{"compound": "tetragonal ZrSiSe(001) covered by H-phase Ti2AlN(0001)", "method": "r²SCAN+rVV10", "separation work [J m-2]": 2.82, "d_min (film–substrate) [Å]": 2.52, "work function difference (film minus the substrate) [eV]": -0.00651}